At the r2SCAN+rVV10 level, the (102) facet of tetragonal ZnAl2GeN4 (space group I-42m) shows a surface energy of 2.52 J/m².
According to r²SCAN, the (110) facet of monoclinic Cu2ScO4 (space group C2/c) (remark: may be polar) has a surface energy of 1.44 J/m².
At the r²SCAN level, the (01-15) facet of rhombohedral Cs16OF15 (space group R-3m) (remark: perhaps lowered by a distortion) shows a surface energy of 0.24 J/m².
At the r²SCAN level, the (112) facet of monoclinic AgMgGaSe3 (space group Cm) shows a surface energy of 0.40 J/m².
At the r²SCAN level, the (103) surface of Pt5GeP (space group P4/mmm) (remark: perhaps lowered by a distortion) shows a surface energy of 0.85 J/m².
According to r²SCAN, the (101) facet of tetragonal CuHg2AlSe4 (space group I-4) (remark: may be polar) has a surface energy of 0.38 J/m².
At the r2SCAN+rVV10 level, the (112) facet of tetragonal Pb2InI5 (space group I4/mcm) shows a surface energy of 0.24 J/m².
At the LDA level, the (010) facet of orthorhombic Zr3ZnO (space group Cmcm) shows a surface energy of 1.87 J/m².